{"formula": "Ga3As2Sb", "sg": "P3m1", "xc": "r²SCAN+D3(BJ)", "remark": "doubtful: it includes the strain energy of another functional's geometry", "formation energy [eV per atom]": -0.33}
{"formula": "SrCa2Cd", "sg": "P4mm", "xc": "BLYP", "remark": "doubtful", "mean Fermi velocity [10⁵ m/s]": 3.487}